DFT results

r²SCAN+U run on Al₂As₂Ni₂O₉ (P2₁/m, No. 11) finished: net magnetic moment μ = 0.0 μ_B/atom
r²SCAN+rVV10 run on C₆H₅O₃N (P2₁, No. 4) finished: net magnetic moment μ = 0.0 μ_B/atom
r²SCAN+rVV10 run on B₇BeF₃₂GdMg₃ (P1, No. 1) (remark: the magnetic order is undecided) finished: net magnetic moment μ = 0.2 μ_B/atom
r²SCAN+rVV10 run on W2MoTe4 (P-1) finished: net magnetic moment μ = 0.0 μ_B/atom
r2SCAN run on In₁₅IrO₆₄SbV₁₅ (P1, No. 1) finished: net magnetic moment μ = 0.0 μ_B/atom
r2SCAN run on Ca₁₅OsO₁₆ (calcium osmium oxide) (Cmcm, No. 63) finished: net magnetic moment μ = 0.0 μ_B/atom
r2SCAN run on Co10Ni3Si30 (R-3m) finished: net magnetic moment μ = 0.0 μ_B/atom
r²SCANh run on Y23Fe8SbO48 (P1) (remark: the magnetic order is undecided) finished: net magnetic moment μ = 0.4 μ_B/atom
r2SCAN run on La₃InTh₂N₄ (lanthanum indium thorium nitride) (P6₃/mmc, No. 194) finished: net magnetic moment μ = 0.1 μ_B/atom
HSE06 run on O₅SiSr₃ (P4/ncc, No. 130) finished: net magnetic moment μ = 0.0 μ_B/atom
r2SCAN run on Cu₆F₂₄LiTl₈Y (Pm-3, No. 200) finished: net magnetic moment μ = 0.1 μ_B/atom
r2SCAN run on MgNb₃O₆ (magnesium niobium oxide) (P6₃22, No. 182) finished: net magnetic moment μ = 0.0 μ_B/atom
r²SCAN+U run on Ca₆CoLiO₂₄Se₈ (I-4, No. 82) (remark: the magnetic order is undecided) finished: net magnetic moment μ = 0.1 μ_B/atom
r²SCANh run on Ag3CuIn2(SO4)6 (P-1) (remark: the magnetic order is undecided) finished: net magnetic moment μ = 0.1 μ_B/atom
r2SCAN run on Mg3ZnTe4 (I-42m) finished: net magnetic moment μ = 0.0 μ_B/atom
r2SCAN run on Y2PtSb2 (R3m) finished: net magnetic moment μ = 0.0 μ_B/atom
r2SCAN run on H₄S₂Sc₂Zr₃ (I4/mmm, No. 139) finished: net magnetic moment μ = 0.0 μ_B/atom
r2SCAN run on HfTi7O16 (P-42m) finished: net magnetic moment μ = 0.0 μ_B/atom
revTPSS run on W-Cr-Ga compound W₂Cr₃Ga (P-3m1, No. 164) finished: net magnetic moment μ = 0.5 μ_B/atom
r2SCAN run on Ta-Rh compound TaRh₄ (I4/m, No. 87) finished: net magnetic moment μ = 0.0 μ_B/atom
r2SCAN run on Ba8Hf3Ta4O24 (P-3m1) finished: net magnetic moment μ = 0.0 μ_B/atom
PBEsol run on Pt₂PbSb (platinum lead antimonide) (Pmmn, No. 59) finished: net magnetic moment μ = 0.0 μ_B/atom
r2SCAN run on Y-Ni-In compound Y₄Ni₁₁In₂₀ (C2/m, No. 12) finished: net magnetic moment μ = 0.0 μ_B/atom
r²SCAN+rVV10 run on BrSb₅Sr₈ (I-4, No. 82) finished: net magnetic moment μ = 0.0 μ_B/atom
r2SCAN run on Al₂As₂Ir₃Pd₂RbZr₂ (P6₃/mmc, No. 194) finished: net magnetic moment μ = 0.0 μ_B/atom
r2SCAN run on Ti6TaPd9 (P4/nmm) finished: net magnetic moment μ = 0.0 μ_B/atom
r²SCAN+rVV10 run on ordered Cd₀.₂₅Zn₀.₇₅P₂ (C2, No. 5) finished: net magnetic moment μ = 0.0 μ_B/atom
r2SCAN run on As₂O₇Zr (P2₁, No. 4) finished: net magnetic moment μ = 0.0 μ_B/atom
r2SCAN run on Sc₂O₃ (scandium oxide) (Pbcn, No. 60) finished: net magnetic moment μ = 0.0 μ_B/atom
r2SCAN run on Mg₁₄Cd₁₀Zn₃Se₂₆ (magnesium cadmium zinc selenide) (R3m, No. 160) finished: net magnetic moment μ = 0.0 μ_B/atom
r2SCAN run on Rb2MgB2O5 (C2) finished: net magnetic moment μ = 0.0 μ_B/atom
r²SCAN+rVV10 run on ClGeSc (P4/nmm, No. 129) finished: net magnetic moment μ = 0.0 μ_B/atom